DFT results

VASP (HSE06 single points, Freysoldt) gives threefold vacancy beside Ti in polar HfO2 at Δμ(O) = −4.5 eV an optical trap energy of the first electron of 3.84 eV and an E_bind of 0.463 eV.